Calculated properties

a mean-field microkinetic model on rev-vdW-DF2 (worse than guessing on published processes) predicts that thermal ALD of PtSi on Si-terminated PtSi(011) (axes b < a < c) from Pt(MeCp)(CH3)3, then Si3H8 (doses: 10 Pa for 2 s then 100 Pa for 10 s, with 5 s purges) (remark: this model missed its lab check; growth from the precursor alone may be false; the model has no sink for the precursor's carbon, so any that stays limits growth; saturation is unsure, as dense layers rebuild the surface; no growth of PtSi, with solid C favoured; that may be false, as this functional puts deposition too far uphill) has a net Pt growth per cycle (300 °C) of 0.00 atoms/nm², a net Si growth per cycle (300 °C) of 0.00 atoms/nm², a net Pt growth per cycle (400 °C) of 0.0063 atoms/nm² and a net Si growth per cycle (400 °C) of 0.0063 atoms/nm².